Calculated properties

interstitial H in amorphous In-Ga oxide (In:Ga = 3:1), charge -1, with H bonded to In at 1.84 Å, In at 2.31 Å, and 2.32 Å from the nearest O by DFT-r2SCAN (remark: a learned potential made the glass; this method's wavenumbers just missed their lab check) → highest harmonic wavenumber of H 1339 cm-1, Bader charge of H -0.43 e
O vacancy in a TiN(001)/amorphous Ta₂O₅/TiN(001) stack, in a-Ta₂O₅, 7.4 Å from the outermost atomic plane of the electrode at interface 1, coordinated by 2 Ta, 8.6×10¹³ cm⁻² by LAK (remark: one site in one model; not checked against measurements) → formation energy at the electrode's Fermi level (against O2 molecules) 5.98 eV, scavenging energy to move this site's O into the electrode (negative if favourable) (on an inner site of the electrode's N, which is pushed towards the interface or into it) 6.53 eV, scavenging energy to move this site's O into the electrode (negative if favourable) (in a vacancy of N that the electrode already has) 1.36 eV, energy to move this site's O to the nearer interface (negative if favourable) 2.55 eV
the reaction RuH(PF2)2* → RuH(PF2)* + PF2* on Ru(0001) by RPBE//rev-vdW-DF2 (remark: this method puts whole depositions too far uphill) → reaction energy (each species adsorbed separately) -0.08 eV
C₂H₅* + O* → CH₃CH* + OH* on Ir(211) by r²SCAN+rVV10//rev-vdW-DF2 (remark: not checked against measurements) → reaction energy (each species adsorbed separately) -0.24 eV
interstitial fluorine in a monoclinic HfO₂(001) stack between TaC(001) electrodes, 2.3 Å from the terminating plane of the electrode at interface 1, density per area 7.5×10¹³ cm⁻² by LAK (remark: one site in one model; only its sign was checked against measurements) → shift of the electron barrier (positive if the effective work function rises) 0.19 eV
amorphous In-Ga-Zn-O (In:Ga:Zn = 2:1:3), O atom (bonded to 2 In and 1 Ga; 3.87 Å from the defect) at interstitial H (charge +1; as a hydroxyl; nearest metals Zn at 2.3 Å, Zn at 2.3 Å, Zn at 2.7 Å, Zn at 2.7 Å and Ga at 2.8 Å) by DFT-r2SCAN (remark: such values missed their lab check; a learned potential made the glass) → quadrupole coupling C_Q of ¹⁷O 5.49 MHz, field-gradient asymmetry η 0.17
alpha-Al2O3 (R-3c), vacancy of Al, net spin 2 μB at charge -1 and 1 μB at charge -2, in a metastable form at charge -1 by DFT-r2SCAN (remark: less sure for a partly filled level; such barriers missed their lab check, and real ones can be far lower) → Marcus capture barrier (hole capture at charge -2) 0.07 eV
amorphous In-Ga-Zn oxide (In:Ga:Zn = 3:1:2), In atom (with a share of the trapped electrons; neighbours O at 2.16, 2.16, 2.21, 2.29 and 2.29 Å; nearest metal In at 2.96 Å; 1.89 Å from the defect) at an O vacancy (charge 0; the missing O was bonded to 2 In and 1 Ga; nearest metals In at 1.7 Å, In at 1.9 Å, Ga at 2.3 Å, In at 3.3 Å and In at 3.7 Å) by LAK ΔSCF on r²SCAN geometries (remark: not checked against measurements; a learned potential made the glass; it may ionize in a larger cell) → core-level In 3d binding-energy shift (relative to its element's mean in the defect-free film) -0.81 eV
polar o-ZrO₂ with 12.5% of the cations replaced by Ga and 3.12% of the O sites left vacant as compensation, (001) film, equibiaxial strain 0%, one SQS realization, cell contents Zr₂₈Ga₄O₆₂ by r²SCAN+rVV10 (remark: not checked against measurements; the polar phase is strongly distorted) → lattice constant a 5.262 Å, lattice constant b 5.043 Å, lattice constant c 5.078 Å
the reaction CH3CH(CH3)O* → CH3C(CH3)O* + H* on N/Ti-terminated TiN(100) by harmonic transition-state theory on r²SCAN+rVV10//rev-vdW-DF2 (remark: the same calculation in rev-vdW-DF2 missed its lab check on barriers) → log10 of the forward rate constant in s⁻¹ (200 °C) 0.2, log10 of the forward rate constant in s⁻¹ (300 °C) 2.6, log10 of the forward rate constant in s⁻¹ (400 °C) 4.3, log10 of the backward rate constant in s⁻¹ (300 °C, per site at unit coverages) 11.8
Si₃Ge:Ga (P-4m2, [Ga] = 3.8×10²⁰ cm⁻³, 3.12% of Ge sites), chemically ordered alloy, periodic neutral impurities, r2SCAN lattice of the undoped host, spin-orbit coupling neglected by TASK on r²SCAN geometries (remark: not checked against measurements) → Fermi level below the valence band edge (undoped host with as many holes in jellium) 0.209 eV
polar o-ZrO₂ with 18.8% of the cations replaced by Al and 4.69% of the O sites left vacant as compensation, zero pressure, one Zr₂₆Al₆O₆₁ SQS by r²SCAN+rVV10 (remark: not checked against measurements; the polar phase is strongly distorted) → calculated band gap (counting any defect levels) 4.03 eV
InGaZnO₄ in a low-density amorphous state at 5.53 g/cm³, O atom (neighbours In at 2.15 Å (which has 4 O), In at 2.16 Å (6 O), Zn at 2.27 Å (5 O), In at 2.29 Å (5 O); 3.55 Å from the defect) at an O vacancy holding one H (charge 0; as H on metal; the missing O was bonded to 2 In and 1 Ga; nearest metals Ga at 1.7 Å, In at 2.6 Å, Ga at 2.9 Å, Zn at 3.2 Å and Ga at 3.5 Å) by LAK on r²SCAN geometries (remark: not checked against measurements; a learned potential made the glass; it may ionize in a larger cell; this form is never the stable one in HSE06) → isotropic ¹⁷O hyperfine coupling -78.0 MHz, principal ¹⁷O hyperfine value (smallest in size) -69.0 MHz, principal ¹⁷O hyperfine value (middle in size) -70.0 MHz, principal ¹⁷O hyperfine value (largest in size) -95.0 MHz
gas-phase dissociative ionization e⁻ + Ir(CO)(PMe3) → Ir(PMe3)⁺ + CO + 2 e⁻ by r²SCAN-D4//ωB97X-D3(BJ) (remark: not checked against measurements) → thermochemical threshold energy at 0 K 9.25 eV
m-HfO₂, vacancy–Al complex (V_O–Al_Hf), charge 0, spin 1/2, on the O site with 3 Hf at a mean 2.08 Å, about C1 symmetry, nucleus: O with 1 Al at 1.91 Å and 2 Hf at 2.03 to 2.05 Å, 3.69 Å from the atom with the most spin by DFT-HSE06 → isotropic ¹⁷O hyperfine coupling a -15.3 MHz, axial ¹⁷O hyperfine coupling b (A∥ = a + 2b) -2.64 MHz, quadrupole coupling eQVzz/h of ¹⁷O 0.66 MHz, field-gradient asymmetry η 0.89, net spin on the atom (in its Voronoi cell) 0.040 electrons, net s spin on the atom (in its PAW sphere) 0.002 electrons
gaseous BCl2(NCO), name: dichloro(isocyanato)borane by binary-encounter-Bethe (BEB) theory on Hartree-Fock orbitals with an ωB97M-V threshold (remark: not checked against measurements) → electron-impact ionization rate coefficient (Maxwellian electrons, kT = 2 eV) 1.1e-16 m³/s, electron-impact ionization rate coefficient (Maxwellian electrons, kT = 3 eV) 1.2e-15 m³/s, electron-impact ionization rate coefficient (Maxwellian electrons, kT = 5 eV) 1e-14 m³/s, electron-impact ionization rate coefficient (Maxwellian electrons, kT = 10 eV) 6.4e-14 m³/s
thermal ALD of Al3Sc on Al/Sc-terminated Al3Sc(111) from ScI3, then AlCl3, then H2, doses: 10 Pa for 2 s then 100 Pa for 10 s then 100 Pa for 10 s, with 5 s purges by a mean-field microkinetic model on optB88-vdW//rev-vdW-DF2 (worse than guessing on published processes) (remark: this model missed its lab check; saturation is unsure, as dense layers rebuild the surface; no growth of Al3Sc, with solid ScCl3 favoured; that may be false, as this functional puts deposition too far uphill) → net Al growth per cycle (100 °C) 0.00 atoms/nm², net Sc growth per cycle (100 °C) 0.00 atoms/nm²
gas-phase reaction Ir(tfac)3 → Ir(tfac)2 + tfac, tfac: trifluoroacetylacetonato by PBE0-D3(BJ) (remark: not checked against measurements) → bond dissociation enthalpy at 298 K 316.3 kJ/mol, reaction entropy at 298 K and 1 bar 228 J/(mol K)
gaseous Ni(CO)2(NH3), name: amminedicarbonylnickel by r²SCAN-D4//ωB97X-D3(BJ) (remark: not checked against measurements; the double hybrid and the other functionals disagree) → vertical ionization energy 7.58 eV, adiabatic ionization energy 7.26 eV
Cp-covered CoSi₂(111) surface terminated by Si, surface cell area 1.12 nm² by RPBE//rev-vdW-DF2 (remark: not checked against measurements) → mean formation energy per adsorbate (0.9 per nm², against CH4(g) and H2(g)) 6.96 eV, mean formation energy per adsorbate (1.8 per nm², against CH4(g) and H2(g)) 7.07 eV, mean formation energy per adsorbate (2.7 per nm², against CH4(g) and H2(g)) 7.22 eV
amorphous SiO₂ film surface with an areal OH density of 4.1/nm², reaction [C2H3O2]* + Ru(cymene)(chd) → [C2H3O2]Ru(cymene)* + chd (Ru(cymene)(chd) = (1,3-cyclohexadiene)(p-cymene)ruthenium) at a full inhibitor layer of acetic acid (bound by AcOH + OH* → C2H3O2* + H2O; 3.4 per nm²), less one molecule per cell,, 1.45 nm² supercell by r²SCAN+rVV10 (remark: not checked against measurements; from a constrained structure, not a true saddle; one patch of a glass that a learned potential made; the slab has a lower form; the true top may be higher) → transition-state energy (relative to the separated reactants) 2.22 eV, activation barrier (from the adsorbed state) 3.15 eV
isolated Ru adatom on Cu(100) with 25% Ga in the top layer by transition-state theory on RPBE with r²SCAN+rVV10's prefactor (remark: not checked against measurements; the added element's arrangement is assumed; the prefactor is assumed, and may be tenfold off) → rate per path of exchange with a surface atom (25 °C) 350000 s⁻¹, rate per path of exchange with a surface atom (100 °C) 9e+06 s⁻¹, rate per path of exchange with a surface atom (250 °C) 3.6e+08 s⁻¹, rate per path of exchange with a surface atom (400 °C) 2.8e+09 s⁻¹
the gas-phase dissociation α-terpinene → C9H13 (SMILES C[CH]C1=CC=C(C)CC1) + CH3, parent molecule: 1-isopropyl-4-methyl-1,3-cyclohexadiene by B2GP-PLYP-D3(BJ)//ωB97X-D3(BJ) (remark: not checked against measurements; spin-contaminated) → bond dissociation energy at 0 K 2.83 eV
cuprite (Cu₂O), Zn-for-Cu substitution (Zn_Cu), most stable geometry for each charge state by HSEsol (remark: not checked against measurements) → relaxation volume (charge -1, Fermi level at the valence band top) 2.7 Å³, relaxation volume (charge -1, Fermi level at the conduction band bottom) -1.0 Å³, slope of the formation energy with tensile biaxial strain in the (001) plane (charge -1, Fermi level at the valence band top, minimum over orientations) -33 meV/%, slope of the formation energy with tensile biaxial strain in the (001) plane (charge -1, Fermi level at the valence band top, maximum over orientations) 8 meV/%, slope of the formation energy with tensile strain under uniaxial stress along [110] (charge -1, Fermi level at the valence band top, minimum over orientations) -23 meV/%, slope of the formation energy with tensile strain under uniaxial stress along [110] (charge -1, Fermi level at the valence band top, maximum over orientations) 3 meV/%
amorphous indium-gallium oxide (2:1 In:Ga), In atom (neighbours O at 2.12, 2.13, 2.17 and 2.26 Å; nearest metal In at 3.26 Å; 1.82 Å from the defect) with the most spin in its sphere at an O vacancy (charge +1; the missing O was bonded to 2 In and 1 Ga; nearest metals In at 1.8 Å, In at 2.1 Å, Ga at 2.6 Å, Ga at 3.2 Å and Ga at 3.4 Å) by LAK on r²SCAN geometries (remark: a learned potential made the glass; this form is never the stable one in HSE06) → net s spin on the atom (in its PAW sphere) 0.145 electrons, net p spin on the atom (in its PAW sphere) 0.104 electrons, net d spin on the atom (in its PAW sphere) -0.001 electrons
GaN, Pb-for-Ga substitution (Pb_Ga), most stable geometry for each charge state by DFT-HSE06 (remark: not checked against measurements) → lowest principal value of the elastic dipole (positive if it expands the crystal) (charge +1, Fermi level at the valence band top) 10.7 eV, middle principal value of the elastic dipole (positive if it expands the crystal) (charge +1, Fermi level at the valence band top) 13.3 eV, highest principal value of the elastic dipole (positive if it expands the crystal) (charge +1, Fermi level at the valence band top) 13.3 eV
gaseous InCl2(NiPr2)⁺, doublet, cation of: dichloro(diisopropylamido)indium by ωB97X-D3(BJ) → Hirshfeld charge on the In atom 0.69 e, Hirshfeld charge on each Cl atom -0.16 e, Hirshfeld charge on the diisopropylamido ligand 0.62 e, Hirshfeld spin population on the In atom 0.02, Hirshfeld spin population on each Cl atom 0.00, Hirshfeld spin population on the diisopropylamido ligand 0.98
the gas-phase dissociative ionization e⁻ + SiMe3(OCH2CF3) → SiMe2(OCH2CF3)⁺ (rearranged) + CH3 + 2 e⁻ by B2GP-PLYP-D3(BJ)//ωB97X-D3(BJ) (remark: not checked against measurements) → thermochemical threshold energy at 0 K 9.87 eV
ZrF₄ (bulk) (C2/c), etch reaction ZrF4(s) + 2 PMe3(g) → ZrF4(PMe3)2(g) by HSE06-D3(BJ)//r²SCAN+rVV10 (remark: only r2SCAN+rVV10 has a lab check's verdict) → overall reaction energy per atom removed 0.66 eV
O-site vacancy in amorphous quaternary In–Ga–Zn–O, In:Ga:Zn = 1:3:2, mean over O sites coordinated by 2 In and 2 Zn by DFT-r2SCAN (remark: a learned potential made the glass; not checked against measurements) → energy relative to the average O site (charge +2) -0.39 eV
extra Li atom in low-density amorphous SiO₂, charge state +1, E_F at midgap, averaged over the lowest-energy site of each cell by PBEsol on r²SCAN geometries (remark: not checked against measurements; the glass is a bond-switching model) → solution energy (against bulk Li) -1.61 eV, solution energy (against a free Li atom) -3.29 eV
TiSi (Pnma, no. 62), interstitial O (Oᵢ), most favorable position, O surrounded by 1 Si and 3 Ti atoms by DFT-r2SCAN (remark: rough, from a coarse k-mesh) → relaxation volume 10.1 Å³